Calculated properties

compound	case	method	remark	d(Cl_ads–Ru_surf), shortest [angstrom]	d_min(Hf_molecule–O_inhibitor) [angstrom]	height of the precursor's Hf relative to the undisturbed layer's topmost non-H atom [angstrom]	Bader charge of the adsorbate [e]
clean Ru(0001)	HfCl4 adsorbed on a full inhibitor layer of HCOOH (bound by HCOOH → CHO2* + ½ H2; 7.6 per nm²), less one molecule per cell,, 1.57 nm² periodic slab model	r2SCAN+rVV10	the inhibitors move aside, over an unknown barrier	2.40	2.24	1.1	0.04